DFT results

r2SCAN on r2SCAN+rVV10 geometries run on isolated slab with 6 metal-atom layers built from bulk P42/nmc ZrO2 in the (101) orientation, orientation given for a 3.6 × 3.6 × 5.2 Å bulk cell, uncapped, scandium doping in the second cation plane, 2 Sc in place of Zr with 1 oxygen vacancy per 45 Å² cell (remark: the same calculation in r2SCAN+rVV10 missed its lab check; the doped film is only metastable; the doped film is only metastable with the dopants in the middle; includes a rearrangement of a face with the dopants in the middle) finished: segregation energy from the film center, negative if favorable = -0.468 eV per Sc